[r2SCAN] As1 Au2 Ba2 Sn1 in P-6m2: elastic tensor component C11 = 102 GPa, elastic tensor component C12 = 53.0 GPa, elastic tensor component C13 = 29.4 GPa, elastic tensor component C33 = 61.6 GPa, elastic tensor component C44 = 24.0 GPa